Simulation summary

HSE predicts that SrAcNI2 (C2/m) has a calculated band gap of 2.89 eV. DD-r²SCANH with spin-orbit coupling gives Rb5K5Cd3O8 (Cm) an excess of the least direct gap over the band gap by DD-r2SCANH of 0.02 eV. GGA-PBE predicts that cubic HgAl2O4 (Fd-3m, No. 227) has a density of 6.76 g/cm³ and a cohesive energy of 4.92 eV/atom. r²SCAN+U predicts that FeO (Ama2) has a formation energy of -1.40 eV/atom. Measurements on FeO (Fm-3m) find a formation enthalpy of -266.7 kJ/mol (298 K). an independent-particle absorption spectrum (r²SCAN+rVV10, shifted to G0W0's gap) predicts that hexagonal ordered K2.5Na0.5P (P-6m2, No. 187) (gap: G0W0, wavelength: 589, thickness: 500) has a calculated height of the onset of absorption above the band gap of 0.34 eV, a refractive index at 589 nm of 2.79 and a birefringence at 589 nm of 0.019. r²SCAN predicts that cubic ScFeRhGe (F-43m, No. 216) has a density of 7.90 g/cm³, an energy above competing phases of 293 meV/atom, a cohesive energy of 5.00 eV/atom and a states at Fermi level of 0.36 per eV per atom. HSE predicts that cubic K2NiCl6 (Fm-3m, No. 225) has a calculated least direct gap of 1.55 eV. GGA-PBEsol gives trigonal Li5TlS4 (P-3m1, No. 164) a volume of 18.3 Å³/atom. r²SCAN predicts that tetragonal Zr2CoH5 (I4cm, No. 108) has a magnetic moment of 0.15 μB/atom. r²SCAN+rVV10 predicts that CsNiPdF5 (Imma) has a formation energy of -2.21 eV/atom. r²SCAN gives Tb2AgTl (P4/mmm) (remark: 4f moments left out) a magnetic moment of 0.00 μB/atom. r²SCAN gives Re2BeSi3 (P4mm) a shear modulus of 207 GPa and a Young's modulus of 487 GPa. GGA-PBE gives tetragonal La2MoO4F (I4/m, No. 87) (spin polarization neglected) a formation energy of -3.08 eV/atom. HSE predicts that BiThTiTaO8 (I-4) has a formation energy of -2.88 eV/atom. r²SCAN predicts that trigonal Pt3VO8 (P-3m1, No. 164) (remark: the magnetic order is undecided) has a magnetic moment of 0.08 μB/atom. r²SCAN gives tetragonal CsBaNpZrO6 (P4/nmm, No. 129) a largest atomic moment of 1.84 μB, a magnetisation of 0.00 T and a lead of parallel spins over the best other order of -12 meV per magnetic atom.